{"compound": "Al2Si2O7", "space_group": "Fd-3m", "system": "on the lattice of Sc2Si2O7", "method": "PBEsol", "remark": "doubtful", "hole conductivity effective mass (directional harmonic mean) [mₑ]": 1.525}
{"compound": "YScRh2Te2", "space_group": "P-4m2", "method": "LDA", "hole conductivity effective mass (directional harmonic mean) [mₑ]": 0.199}
{"compound": "Cd3STe2", "space_group": "Imm2", "system": "-1% biaxial strain in the (001) plane", "method": "r2SCAN", "remark": "doubtful", "hole conductivity effective mass (directional harmonic mean) [mₑ]": 0.232}
{"compound": "NaPbSeF", "space_group": "P4/nmm", "method": "optB88-vdW", "hole conductivity effective mass (directional harmonic mean) [mₑ]": 0.749}